According to DFT-r2SCAN, V3Mn3Sb2 (space group R32) (remark: doubtful: a missing or small moment may come from starting with too little spin, or none) has a mean atomic volume of 13.7 Å^3/atom.

At the DFT-HSE06 level, HfZrW4Mo2C6 (space group Pm) shows an E_form of -0.28 eV per atom.

At the DFT-r2SCAN level, Fr2AgCl6 (space group Fm-3m) shows an E_form of -1.17 eV per atom.

At the DFT-PBEsol level, Fe4Pt3Ni (space group Pmmm) shows a computed bandgap of 0.00 eV.